First-principles data

bare C54-TiSi2(001), reaction [C6H6N]* + HfCl4 → Cl* + [C6H6N]HfCl3 at a full inhibitor layer of aniline (bound by aniline → C6H6N* + H*; 4.5 per nm²), 1.57 nm² cell / optB88-vdW//r2SCAN+rVV10 (remark: not checked against measurements; the slab has a lower form) / energy of the separated products relative to the separated reactants: 0.94 eV
monoclinic HfO₂ (P2₁/c), Sr_Hf–C_O pair, charge +2, at a 3-fold site of O, C1 symmetry, local vibrational mode: the 2nd highest of 3, mainly a stretch of O-C / r²SCAN / kinetic energy distribution (KED) fraction for the C atom in the defect: 0.67 / fractional contribution to the kinetic energy of the mode from one oxygen atom located 1.35 Å from the defect carbon: 0.26 / fractional contribution to the kinetic energy of the mode from one oxygen atom located 1.30 Å from the defect carbon: 0.05
CHCHCHCHCH* → CHCHCCHCH* + H* on Ni(111) / harmonic transition-state theory on r2SCAN+rVV10//rev-vdW-DF2 (remark: the same calculation in rev-vdW-DF2 missed its lab check on barriers) / log10 of the forward rate constant in s⁻¹ at 200 °C: 11.8 / log10 of the forward rate constant in s⁻¹ at 300 °C: 12.1 / log10 of the forward rate constant in s⁻¹ at 400 °C: 12.2 / lg(k_rev/s⁻¹) at 300 °C, site-normalised, unit coverages: 8.7
amorphous In-Ga-Zn oxide (In:Ga:Zn = 3:1:2), O atom (bonded to 2 In, 1 Ga and 1 Zn; 3.45 Å from the defect) at an O vacancy holding one H (charge +1; as H on metal; the missing O was bonded to 3 In; nearest metals In at 2.0 Å, In at 2.3 Å, In at 2.5 Å, Zn at 3.6 Å and In at 3.7 Å) / HSE06 on r2SCAN geometries (remark: such values missed their lab check; a learned potential made the glass) / electric quadrupole coupling constant C_Q of the O-17 nucleus: -4.21 MHz
Ga vacancy near the interface of Al2O3 on GaN(0001), GaN (000-1) N-face against Al₂O₃, interface 2, 1.6 Å into GaN, site bonded to 4 N / HSE06 (remark: one site in one model; a metastable level; the defect moves or rebonds away from this site; this method missed its lab check; includes rebonding) / defect transition level above the valence band of GaN for charge +2 → +1, without lattice relaxation after the transition: 2.97 eV / reorganization energy in the final charge state, q = +2 → +1: 1.09 eV / defect transition level above the valence band of GaN for charge +1 → +2, without lattice relaxation after the transition: 0.14 eV / reorganization energy in the final charge state, q = +1 → +2: 1.74 eV / ΔQ (+2/+1): 11.3 amu^½ Å
aqueous oxidation of the Si-Si bond of SiH-Si at a corner of a ten-atom cage cut from silicon and capped with H, as on a (111) face (a cluster model of silicon) by HO2⁻, extra explicit H2O: 3, etchant: 1 mol/L, reaction type: multistep oxidation / PBE0-D3(BJ)/SMD//B3LYP-D4 (remark: this method missed its lab check; the change with temperature is unreliable) / log10 of the pseudo-first-order Eyring rate constant per bond in s⁻¹ at 80 °C and 1 mol/L etchant: 5.4
on Rh(111), the step BHOC(CH₃)(CHC(CH₃)(O))(a) → acac(a) + BH(a), acac: acetylacetonate / harmonic transition-state theory on r2SCAN+rVV10//rev-vdW-DF2 (remark: the same calculation in rev-vdW-DF2 missed its lab check on barriers; the slab's lower magnetic state isn't used) / log10 of the forward rate constant in s⁻¹ at 200 °C: 0.0 / log10 of the forward rate constant in s⁻¹ at 300 °C: 2.4 / log10 of the forward rate constant in s⁻¹ at 400 °C: 4.0 / lg(k_rev/s⁻¹) at 300 °C, site-normalised, unit coverages: 7.2
amorphous Si₃N₄, surface groups: 4.3 NH₂/nm² + 4.3 NH/nm², reaction MoO2Br2 → MoO2Br2* (in which the surface's Si-N bond parts) at a full inhibitor layer of acetylacetone (enol) (bound by Hacac + NH2* → C5H7O2* + NH3; 3.4 per nm²), less one molecule per cell,, 1.16 nm² surface unit cell, gas-phase pressure of 10 Pa / transition-state theory on HSE06-D3(BJ)//r2SCAN+rVV10 (remark: not checked against measurements; an unconfirmed saddle; its edge-sharing tetrahedra may be unusually reactive; one patch of a glass that a learned potential made; the slab has a lower form; with estimated vibrations) / common logarithm of the forward reaction rate coefficient (per second, from the adsorbed state) at 400 °C: -1.5
dehydrated amorphous SiO₂ with strained, exposed Si sites and 1.4 free OH/nm², Si atom (bonded to H and 3 C) of intact adsorbed SiHMe3, at a coverage of 0.69/nm² / r2SCAN ΔSCF on r2SCAN+rVV10 geometries (remark: not checked against measurements; one small patch, and a learned potential made the glass; the surface is metastable, as it has a lower form; at best metastable, as a reacted form is lower) / core-level Si 2p3/2 binding-energy shift (relative to Si bonded to H and 3 C in gaseous SiHMe3): 1.10 eV / initial-state part of the Si 2p3/2 shift (relative to Si bonded to H and 3 C in gaseous SiHMe3): 2.01 eV / final-state (screening) part of the Si 2p3/2 shift (relative to Si bonded to H and 3 C in gaseous SiHMe3): -0.91 eV
Nb (Im-3m), free-standing 1.15 nm thick (111) film, 12-layer slab / r²SCAN (remark: this method missed its lab check on elements' work functions; magnetic here, unlike the bulk, perhaps spuriously) / work function: 3.85 eV
F on O's site in amorphous In-Zn oxide (In:Zn = 1:3), charge +1, as a fluoride ion, with F bonded to Zn at 2.04 Å, Zn at 2.08 Å, In at 2.39 Å / r²SCAN (remark: a learned potential made the glass) / harmonic frequency of the defect's highest localized mode with the host clamped: 341 1/cm / Bader charge of that F: -0.80 e
clean silicon (001) surface with the 2×1 reconstruction, reaction GeH3SiH3(g) → GeH2SiH3* + H* (dissociative adsorption) at the two atoms of one dimer (bare Si and bare Si), 2.36 nm² surface cell / r2SCAN+rVV10 (remark: so low a frequency is only rough) / lower bound on the imaginary frequency of the transition state: 151 1/cm
a-InGaZnO₄ (cooling rate 270 K/ps), hydroxyl's H at interstitial H (charge -1; with two electrons trapped on metals) / LAK on r2SCAN geometries (remark: such values missed their lab check, which had only other elements; a learned potential made the glass; some sites may ionize in a larger cell; some sites aren't minima in HSE06; most sites include a lasting rearrangement of the glass; most sites are probably less stable than at charge +1) / site-averaged ²H NMR quadrupolar coupling magnitude C_Q (5 sites whose oxygen is bonded to 2 indium and 1 zinc neighbours): 0.232 MHz / site-averaged ²H NMR quadrupolar coupling magnitude C_Q (3 sites whose oxygen is bonded to 1 indium and 1 gallium neighbours): 0.284 MHz / size of the quadrupole coupling C_Q of ²H (mean over the 4 sites where its O is bonded to 1 In, 1 Ga and 1 Zn): 0.255 MHz / site-averaged ²H NMR quadrupolar coupling magnitude C_Q (4 sites whose oxygen is bonded to 1 indium and 2 zinc neighbours): 0.264 MHz
Ru (P6₃/mmc), kink in the close-packed steps (A and B in turn) on the (0001) surface, non-reconstructed (-1 4 -3 25) vicinal slab, 9.4 Å kink separation, 8.3 Å terrace width, mean of step types A and B, mean for 9-coordinate ruthenium atoms counting bonds up to 3.15 Å / PBEsol / z − z_bulk (z along the outward normal of the vicinal surface): -0.08 angstrom / mean bond strain with respect to the bulk crystal: -1.4 % / centroid of the occupied d-projected DOS with respect to E_F: -2.84 eV
gas-phase reaction MoOCl4 + Si(NH2)(OSiH3)3 → Mo(NHSi(OSiH3)3)(OH)Cl4, second reactant: a molecular model of an amino group on oxide; surface modeled: silicon oxynitride / ωB97M-V//ωB97X-D3(BJ) (remark: not checked against measurements) / Δ_rH(298 K): 59.5 kJ/mol / free enthalpy of reaction Δ_rG at 100 °C and 1 bar: 137.7 kJ/mol / free enthalpy of reaction Δ_rG at 200 °C and 1 bar: 159.0 kJ/mol / free enthalpy of reaction Δ_rG at 300 °C and 1 bar: 180.2 kJ/mol / free enthalpy of reaction Δ_rG at 400 °C and 1 bar: 201.2 kJ/mol
substitutional Si at the Al site 4.2 Å below the Al/Ni-terminated NiAl(110) surface / BEEF-vdW on rescaled rev-vdW-DF2 geometries (remark: the same calculation in rev-vdW-DF2 missed its lab check on pure metals) / substitution energy of Si for Al relative to bulk Si and bulk Al: 0.42 eV
wurtzite AlN containing 16.7 at.% lutetium relative to total cations, fully relaxed Al₄₀Lu₈N₄₈ supercell, one special quasi-random structure / HSE06 / ε_11^S (static, ⊥ c): 8.52 / clamped static relative permittivity along the c axis: 10.73
product complex of the gas-phase silylation Ir(MeCp)(chd) + SiH4 → Ir(SiH3)(chd) + MeCpH, singlet; MeCpH: 1-methylcyclopentadiene, chd: 1,3-cyclohexadiene / PW6B95-D3(BJ)//ωB97X-D3(BJ) (remark: not checked against measurements) / 298 K enthalpy referenced to the isolated reactants: -18.3 kJ/mol
[B(HO₂)(OH)₂](aq), trigonal planar, singlet, ligand bound by 1 O, protonated at O; ligand, in any protonation state: peroxide / ωB97M-V/SMD//B3LYP-D4 with no outer waters / HOMO eigenvalue: -11.080 eV / E_LUMO (possibly a diffuse state): 0.664 eV / implicit solvation energy: -55.9 kJ/mol / dipole moment: 3.67 D
the gas-phase ion-pair formation e⁻ + FeBr2 → FeBr⁺ + Br⁻ + e⁻ / r2SCAN-D4//ωB97X-D3(BJ) (remark: not checked against measurements) / reaction threshold energy from thermochemistry at 0 K: 8.65 eV
amorphous Al₂O₃ with 7.2 OH/nm², reaction Ru(C6H6)(chd) → Ru(C6H6)* + chd (with further changes of bonds; Ru(C6H6)(chd) = (benzene)(1,3-cyclohexadiene)ruthenium), 1.11 nm² surface unit cell, gas-phase pressure of 10 Pa / transition-state theory on rev-vdW-DF2//r2SCAN+rVV10 (remark: this method missed its lab check on sticking probabilities; a lower path may exist; crowded by its periodic images; includes a surface proton's move; one patch of a glass that a learned potential made; other bonds change too; the slab has a lower form; with estimated vibrations) / common logarithm of the forward reaction rate coefficient (per second, from the adsorbed state) at 250 °C: -8.1
aqueous oxidation of the Ge-Ge bond of GeH2(GeH3)-GeH3 (a cluster model of germanium) by H2O2 with HCl, one-step oxidation by 1 molar preassociated etchant with 3 added explicit waters / ωB97M-V/C-PCM//B3LYP-D4 (remark: this method missed its lab check; the change with temperature is unreliable; probably too high, as this functional overestimates saddles with a long O-O bond; ωB97M-V's barriers for Ge and SiGe are far above those from measured etch rates) / log10 of the per-bond transition state theory rate in s⁻¹ at 80 °C with 1 M preformed etchant complex: -12.4
SiMe2Cl2 adsorbed on bare CoSi2(111), ending in a Si-Co-Si trilayer, coverage 0.91 per nm², reacted: split into SiC2H6Cl (on Co) and Cl (on Co and Si), 1 Si-Cl bond opened / r2SCAN+rVV10 (remark: not checked against measurements; other products may be lower) / adsorption energy of the reacted state relative to the gas-phase molecule (negative if exothermic): -1.22 eV
reaction 21 AlH3(N(CH3)3)(g) + 2 RhF6(g) → Rh2Al9(s) + 12 AlF(g) + 21 N(CH3)3(g) + 63/2 H2(g) / rev-vdW-DF2 (remark: this method missed its lab check, putting depositions too far uphill) / ZPE-uncorrected reaction energy (electronic energies only): -19.04 eV / Gibbs reaction energy at 200 °C, all gases at 1 bar each: -46.24 eV / Gibbs reaction energy at 300 °C, all gases at 1 bar each: -51.52 eV / Gibbs reaction energy at 400 °C, all gases at 1 bar each: -56.81 eV
aqueous half-reaction [MoO2Cl2(H2O)2] + e⁻ ⇌ [MoOCl2(OH)2(H2O)]⁻ / PBE0-D3(BJ)/SMD//B3LYP-D4 with 12 explicit outer waters (remark: the method's mean absolute error on like measurements is 0.19 V) / standard electrode potential relative to the standard hydrogen electrode (SHE): 0.37 V
LaF3(0001), reaction LaCl2* + F* + SiCl4(g) → LaCl3* + SiFCl3(g) at a top La atom (originally bonded to 9 F), 1.33 nm² cell / r2SCAN+rVV10 (remark: not checked against measurements) / reaction energy of the ligand's uptake: -0.66 eV
4H-CSi, V_Si–F_C pair, 4H polytype, charge 0, spin 1/2, on the hexagonal site of C and the quasi-cubic site of Si, about C1 symmetry, nucleus: F with 2 Si at 1.89 to 1.94 Å, part of the defect, 3.48 Å from the atom with the most spin / PBEsol on HSE06 geometries / spin density integrated over the atom's Voronoi cell: 0.003 electrons
S adsorbed on clean RuAl(110), coverage 16.0 nm⁻², reaction S(g) → S(surface), surface unit cell of 1.00 nm² / r2SCAN+rVV10 (remark: this method missed its lab check; a rebuilt layer, which a real surface needn't reach; r2SCAN+rVV10's magnetism here may be an artefact) / mean energy of reaction for building up this coverage from zero: -4.51 eV
the reaction SiCl2N(CH3)2* → N(CH3)2* + SiCl2* on Si-terminated NiSi2(111) / r2SCAN+rVV10//rev-vdW-DF2 (remark: the same calculation in rev-vdW-DF2 missed its lab check) / activation barrier relative to the adsorbed reactant: 0.51 eV
aqueous-phase hydrolysis of the B-N linkage by water in the B(OH)₂-NHSiH₃ cluster representing SiBN, associative pathway in pure water, 3 extra explicit H2O / ωB97M-V/SMD//B3LYP-D4 (remark: this method missed its lab check; the change with temperature is unreliable) / activation free energy at 80 °C (largest rise from the reactants or any earlier minimum): 96.1 kJ/mol / base-10 logarithm of the per-bond Eyring rate (s⁻¹) in neat water at 80 °C: -1.3 / activation free energy at 160 °C (largest rise from the reactants or any earlier minimum): 111.4 kJ/mol / base-10 logarithm of the per-bond Eyring rate (s⁻¹) in neat water at 160 °C: -0.5
the aqueous cleavage of the Si-O bond of Si(CH3)3-OSiH3 (a cluster model of a low-k organosilicate) by HF with HCl, 3 further explicit waters, etchant at 1 mol/L, its parts already together, direct path with no adduct / ωB97M-V/C-PCM//B3LYP-D4 (remark: this method missed its lab check) / ΔG_RC relative to isolated reactants (T = 25 °C): 31.8 kJ/mol / Gibbs free energy of the transition state (Si–F formation, Si–O cleavage, 3 H transfers) relative to the separated reactants at 25 °C: 80.8 kJ/mol / G(product complex) − G(separated reactants) at 25 °C: 14.6 kJ/mol
gas-phase reaction Zr(iBu)(NMe2)3 → ZrH(NMe2)3 + Me2C=CH2 / transition-state theory on ωB97M-V//PBE0-D3(BJ) (remark: not checked against measurements) / log10 k_uni (s⁻¹) in the high-pressure limit at 200 °C: -0.6 / log10 k_uni (s⁻¹) in the high-pressure limit at 300 °C: 1.8 / log10 k_uni (s⁻¹) in the high-pressure limit at 400 °C: 3.5